## Sr3NbAl2O9 (space group P-3m1, No. 164), neutral vacancy on the Sr sublattice (site 2 of 2), 45-atom cell
PBEsol results
electronic DOS in a window of about ±0.4 eV centered on the Fermi energy: 0.451 states/eV per atom

## 1T-NbS2 (space group P-3m1), Si substituting for S, 1 in 18
rVV10 results
electronic DOS in a window of about ±0.4 eV centered on the Fermi energy: 0.532 states/eV per atom

## Cd4S2TeSe (space group I-4, No. 82)
HSE06 results
calculated band gap: 1.67 eV

## Nb2WMoSe8 (space group P-6m2)
HSE06+D3(BJ) results
electronic DOS in a window of about ±0.4 eV centered on the Fermi energy: 0.324 states/eV per atom

## In5AlP6 (space group C2, No. 5)
HSE06 results
calculated largest E_g near the Fermi energy: 1.758 eV
calculated energy separation between the highest filled and lowest empty states: 1.758 eV

## ScAgSe2 (space group R3m, No. 160), As-for-Se substitution (6-fold site), 1 in 14
BEEF-vdW results
remark: doubtful: it includes the strain energy of another functional's geometry
substitution energy E_sub: 1.66 eV

## HfSnGe2O8 (space group Cmmm, No. 65)
HSE06 results
calculated minimum direct band gap: 3.737 eV

## NbPtSeSTe2, nanosheet
rSCAN results
remark: doubtful: it includes the strain energy of another functional's geometry
mixing energy relative to isostructural NbPtSe2Te2 and NbPtS2Te2 sheets: 2.997 meV per atom

## AgCuAlInTe4 (space group I-4, No. 82)
HSEsol results
calculated band gap: 1.02 eV

## Y5SnSi2 (space group I4/mcm, No. 140), neutral vacancy on the Sn sublattice, 32-atom cell
r²SCAN results
electronic DOS in a window of about ±0.4 eV centered on the Fermi energy: 0.944 states/eV per atom

## HfFePdAl (space group I-4m2, No. 119)
r²SCAN results
electronic DOS in a window of about ±0.4 eV centered on the Fermi energy: 0.583 states/eV per atom
largest atomic spin magnetic moment: 1.918 μ_B

## Y2Ni2Ga (space group Immm, No. 71)
MACE-MPA-0 (machine-learned potential) results
V/N: 18.8 Å3/atom

## CaGeO3 (space group C2/c, No. 15), neutral vacancy on the Ca sublattice (site 2 of 2), 40-atom cell
SOGGA results
calculated largest E_g near the Fermi energy: 3.236 eV
calculated energy separation between the highest filled and lowest empty states: 0.000 eV

## Cs2SiH6 (space group P-3m1, No. 164), (11-20) face, 5.7 Å film
HSE06 results
IP: 3.97 eV

## Ta4NbMoC3 (space group P3m1)
r²SCAN results
a: 3.110 angstrom
lattice constant c: 14.69 angstrom

## Ba2MgAg3Sn4 (space group C222)
PBEsol results
electronic DOS in a window of about ±0.4 eV centered on the Fermi energy: 0.414 states/eV per atom